Simulation summary

With mBEEF, we obtain for Fe₅CoNi₄ [Cmmm, no. 65] a magnetic moment of 1.82 μ_B/atom.
With r2SCAN, we obtain for Mg₂PbZn₂Te₅ [R3m, no. 160] a calculated E_gap of 1.24 eV.
Calculations on NiWO4 [P2/c] with HISS (remark: not the ground state) yield a magnetic moment of 0.33 μ_B/atom.
With MACE-MPA-0 (machine-learned potential), we obtain for Pt2Ag5Au5 [Pmmm] (+2% uniaxial strain along [010]) a V/N of 17.6 A^3/atom.
Calculations on LaNbCo4 [F-43m] with WC yield a DOS within ~0.2 eV of E_F of 1.334 states/eV per atom.
With vdW-DF2, we obtain for AgCuSnTe₃ [P2₁/m, no. 11] a DOS within ~0.4 eV of E_F of 0.449 states/eV per atom.
With vdW-DF-C09, we obtain for ZnTe [P63/mmc] (started as Cmcm) (remark: doubtful: it includes the strain energy of another functional's geometry) an energy difference ΔE with respect to the P63/mmc phase of -1.20 meV per atom.
Calculations on La₆GeAs₂ [Amm2, no. 38] with r2SCAN yield a ρ of 6.706 g/cm^3, a mean NN distance of 3.156 Å, a lattice parameter a of 4.347 Å, a cell length b of 14.44 Å, a c-axis lattice parameter of 8.332 Å and an average nearest-neighbor distance at the 9-coordinate As site of 3.244 Å.